Crystal	Symmetry	System	Functional	Remark	Formation energy [eV]
Ca1 Rh8 Sr3	Cm	neutral vacancy on the Sr sublattice (next to 12 Rh and 4 Sr), 36-atom cell, from the pure elements	r²SCAN+D3(BJ)	doubtful: it includes the strain energy of another functional's geometry	3.13
Ir2 La5 O12	C2/m	neutral vacancy on the La sublattice (site 3 of 3), 38-atom cell, from the pure elements	HSE06 hybrid DFT	doubtful: it includes the strain energy of another functional's geometry	11.93
Pt1 Ru6	C2/m	neutral interstitial H atom, 35-atom cell, Ru-rich	r2SCAN meta-GGA	-	0.19
Ba2 Cr1 Nb1 O6	Fm3̄m	neutral vacancy on the Ba sublattice, 40-atom cell, from the pure elements	r2SCAN meta-GGA	not the ground state	8.02